Calculated properties

According to PBE+D3(BJ), Bi4O4Cl3Br (space group Amm2) (-1.5% biaxial strain in the (001) plane) has a conduction-band effective mass of 0.38 mₑ. At the PBEsol level, Na<sub>6</sub>O<sub>8</sub>SiW (space group P2, No. 3) (remark: doubtful) shows a direction-averaged hole mass m<sub>h</sub> (harmonic mean) of 2.894 mₑ.